* Ba6Se3TeS2 [C2/m]: r2SCAN meta-GGA lowest Γ-point phonon frequency excluding acoustic modes (imaginary reported as negative) 49.53 cm^-1, ε∞ (isotropic average) 4.752, orientationally averaged refractive index in the long-wavelength limit 2.180
* Ga4AlBN6 [R3]: MACE-MPA-0 (machine-learned potential) atomic volume 10 Å^3/atom
* barium tin oxide [C2/m]: r2SCAN meta-GGA static dielectric constant κ 13; vs experimental value: BaSnO3 (perovskite, Pm-3m): static permittivity = 18 (298 K)
* chalcopyrite zinc tin nitride [I-42d], at p = 5 GPa: HSE06 hybrid DFT volumetric strain -3.024 %
* Si3Ge3N8 [Cc]: DFT (PBEsol) E_f -0.7 eV atom⁻¹
* IrRu [Pmma]: HSE06 hybrid DFT DOS within ~0.4 eV of EF 0.715 states/eV per atom
* Ba2ScAsS5O [I4mm]: SCAN (remark: doubtful: it includes the strain energy of another functional's geometry) E_mix (ref. Ba2ScAsO6 and Ba2ScAsS6, both Fm-3m) 42.88 meV atom⁻¹
* Nb2RhSi2 [P4/mbm]: r2SCAN meta-GGA atomic volume 15 Å^3/atom
* D022 VNi3, [100]–[001] shear strain: +3.38%: r2SCAN meta-GGA computed band gap Eg 0.0 eV
* NbCo2Zn [Fm-3m]: N12 (remark: without LO-TO splitting) highest phonon wavenumber at q = 0 (without LO–TO splitting) 234 cm^-1
* Ir7In [Fm-3m]: DFT-LDA atomic volume 14 Å^3/atom
* CdPb5Se6 [C2/m]: DFT (PBEsol) (remark: doubtful) average electron effective mass 0.17 m₀
* strontium phosphide [C2/m]: BLYP average electron effective mass 0.24 m₀
* gudmundite (FeSbS): PET-OMAD-S (machine-learned potential) (remark: without LO-TO splitting) highest phonon wavenumber at q = 0 (without LO–TO splitting) 417 cm^-1
* Cd5HgS5Se [P3m1]: PET-MAD-S 1.6 (machine-learned potential) E_f -0.7 eV atom⁻¹
* CaMgRh2O2 [Fmmm]: SevenNet-l3i5 (machine-learned potential) (remark: doubtful: it relaxed to a cell whose proportions differ from the given one's by over 8%; without LO-TO splitting) highest phonon wavenumber at q = 0 (without LO–TO splitting) 644 cm^-1